First-principles data

[PBE+D3(BJ)] ZrSnS2Te2 (P3m1), lanthanum-for-zirconium substitution, substituted fraction x = 1/4: DOS near E_F (about ±0.4 eV) = 0.338 states/eV per atom
[r2SCAN] NbWMo2S8 (Pmm2), vanadium-for-molybdenum substitution (site 1 of 2), substituted fraction x = 1/4 (remark: doubtful): DOS near E_F (about ±0.4 eV) = 0.288 states/eV per atom
[LDA] Si8GeC5Sn2 (P3m1): DOS near E_F (about ±0.4 eV) = 0.252 states/eV per atom
[PBE] Co2PtNi9 (P4/mmm): DOS near E_F (about ±0.4 eV) = 1.441 states/eV per atom, spin polarization near the Fermi level = -66.36 %, largest local magnetic moment (spin contribution) = 1.778 Bohr magnetons
[LDA] ScSbSeTe2 (R3m) (remark: doubtful): DOS near E_F (about ±0.4 eV) = 0.059 states/eV per atom
[LAK] Hf3ZrN4 (Pm-3m), C substituting for N (next to 6 Hf), 25% C (remark: doubtful): DOS near E_F (about ±0.4 eV) = 0.262 states/eV per atom
[PBEsol] WRuO4 (P-42_1m), neutral oxygen vacancy (next to 2 Ru and 1 W), 24-atom supercell: DOS near E_F (about ±0.4 eV) = 0.305 states/eV per atom
[PBEsol] YPtCd (I4mm), neutral antisite platinum on the cadmium sublattice, 27-atom supercell: DOS near E_F (about ±0.4 eV) = 0.375 states/eV per atom
[PBEsol] YNb6Sn6 (P6/mmm): DOS near E_F (about ±0.4 eV) = 0.427 states/eV per atom
[r2SCAN] SnGeSi3 (R3m), phosphorus-for-silicon substitution (site 2 of 6), substituted fraction x = 1/18 (remark: doubtful): DOS near E_F (about ±0.4 eV) = 0.129 states/eV per atom
[PBEsol] WC-type niobium mononitride (P-6m2): DOS near E_F (about ±0.4 eV) = 0.132 states/eV per atom
[PBEsol] NiAs-type nickel monosulfide: DOS near E_F (about ±0.4 eV) = 0.703 states/eV per atom
[optB88-vdW] WRuIr2O8 (Cmmm): DOS near E_F (about ±0.4 eV) = 0.387 states/eV per atom
[PBE] Pt (Fm-3m), neutral H interstitial, 27-atom cell (remark: doubtful): DOS near E_F (about ±0.4 eV) = 1.412 states/eV per atom
[PBE+D3(BJ)] ZrSnTe4 (P2/m), neutral antisite tellurium on the tin sublattice, 24-atom supercell: DOS near E_F (about ±0.4 eV) = 0.481 states/eV per atom
[PBEsol] Ni3CuAl4 (P4/mmm), Pt substituting for Ni (site 2 of 3), 1 in 12: DOS near E_F (about ±0.4 eV) = 0.319 states/eV per atom
[RPBE] Si4C3Ge (Amm2), B substituting for C (site 1 of 2), 8.33% B: DOS near E_F (about ±0.4 eV) = 0.086 states/eV per atom
[rSCAN] BeGeAsP (Pm), neutral native germanium interstitial, 32-atom supercell: DOS near E_F (about ±0.4 eV) = 0.167 states/eV per atom
[GFN1-xTB (tight binding)] NbMo3S4Se4 (Pm), antimony-for-selenium substitution (site 1 of 4), x_Sb = 25% (remark: doubtful: it relaxed to a cell whose proportions differ from the given one's by over 8%): DOS near E_F (about ±0.4 eV) = 0.462 states/eV per atom
[LDA] wilkmanite (Ni3Se4) (C2/m): DOS near E_F (about ±0.4 eV) = 0.629 states/eV per atom
[PBE] Ag9InSnSb (P4mm), neutral silver vacancy (next to 8 Ag and 4 Sb), 24-atom supercell: DOS near E_F (about ±0.4 eV) = 0.364 states/eV per atom
[LDA] Mg2Cu3Zn (R-3m), neutral Zn vacancy, 24-atom cell (remark: doubtful: the average over energy may be far from the value at the Fermi level itself, and can even change the other way): DOS near E_F (about ±0.4 eV) = 0.374 states/eV per atom
[PBE] gold (Fm-3m), substitutional silver dopant, substituted fraction x = 1/27 (remark: doubtful): DOS near E_F (about ±0.4 eV) = 0.346 states/eV per atom
[r2SCAN+D3(BJ)] WTiMo2S8 (P-6m2): DOS near E_F (about ±0.4 eV) = 0.140 states/eV per atom
[r2SCAN] YSc3B8 (P6/mmm): DOS near E_F (about ±0.4 eV) = 0.276 states/eV per atom
[LAK] antiperovskite Sc3AlC, neutral antisite aluminum on the carbon sublattice, 40-atom supercell: DOS near E_F (about ±0.4 eV) = 0.357 states/eV per atom
[vdW-DF-cx] WMoAl10 (P312): DOS near E_F (about ±0.4 eV) = 0.194 states/eV per atom
[PBE+D3(BJ)] hafnium(IV) telluride (P-3m1), neutral hafnium vacancy, 27-atom supercell: DOS near E_F (about ±0.4 eV) = 0.387 states/eV per atom
[rVV10] tetragonal LaC2 (I4/mmm), N substituting for C, 1 in 16: DOS near E_F (about ±0.4 eV) = 0.353 states/eV per atom
[r2SCAN] ZrTiSi2 (Pmc21): DOS near E_F (about ±0.4 eV) = 0.346 states/eV per atom
[r2SCAN] PtSi4 (P4/nbm), neutral antisite silicon on the platinum sublattice, 40-atom supercell: DOS near E_F (about ±0.4 eV) = 0.330 states/eV per atom
[PBEsol] Hf4ZrC5 (R-3m), B substituting for C (site 1 of 3), 20% B: DOS near E_F (about ±0.4 eV) = 0.178 states/eV per atom